DFT results

Compound & Symmetry & Functional & Result \\
\hline
ZnInGaSe4 & No. 82 & r2SCAN+rVV10 & K0 44 GPa \\
Sr2CuGeSi2 & No. 69 & r2SCAN & volume-normalized absorption cross section of a small nanosphere in water (400–700 nm) 11 μm²/μm³; volume-normalized absorption cross section of a small nanosphere in water (700–1350 nm) 5.4 μm²/μm³ \\
La5Ir2Pt2 & No. 64 & r2SCAN & D(EF) 0.52 per eV per atom \\
RbAgScCl5 & No. 15 & r2SCAN+rVV10 & EFG tensor eigenvalue Vzz for Sc 1.91 ×10²¹ V/m²; Sc-site field-gradient asymmetry parameter 0.58; Sc quadrupolar coupling constant CQ (absolute value) 10.1 MHz; position of the highest-frequency peak in the scandium NQR spectrum 2.10 MHz \\
C11H18F3NO3 & P21/m & r2SCAN+rVV10 shifted to the HSE06 gap & nb(589 nm) 1.51; refractive index n at 35° from [100] (λ = 589 nm) 1.52; principal index of refraction at λ = 589 nm with vibration direction 25° from c 1.59 \\
Tl2In3I5 & No. 12 & r2SCAN+rVV10 & formation energy relative to the convex hull 46 meV atom⁻¹; cohesive energy (E_coh) 2.55 eV/atom; volumetric mass density 5.58 g cm⁻³; ΔEf with SOC -0.514 eV/atom \\
Cs2NaAu2 & No. 15 & r2SCAN & free-carrier plasma frequency 2.01 eV; Fermi velocity vF (rms) 4.28 ×10⁵ m/s; resistivity–mean free path product (ρλ) 53.1 ×10⁻¹⁶ Ω m²; lowest free-carrier plasma energy 1.69 eV; ħω_p (max) 2.37 eV; resistivity–mean free path product along the best axis 39.8 ×10⁻¹⁶ Ω m² \\
C12H16Br2CuN4O4 & No. 14 & r2SCAN+rVV10 & enthalpy of formation -0.4 eV/atom \\